{"compound": "bare (110)-oriented tungsten surface", "system": "surface W atom (bonded to 10 W, and to N of the adsorbate; level with the adsorbate-free surface's top heavy atom; one of 4 alike) beside reacted NO (split into N (on W) and O (on W)), surface coverage 0.88 nm⁻²", "method": "RPBE ΔSCF on r²SCAN+rVV10 geometries", "remark": "its lab check passed, but had no case like this; other products may be lower", "core-level W 4f7/2 binding energy (from the Fermi level, calibrated to one measured line) [eV]": 31.40, "core-level W 4f7/2 binding-energy shift (relative to the substrate's own line) [eV]": 0.01}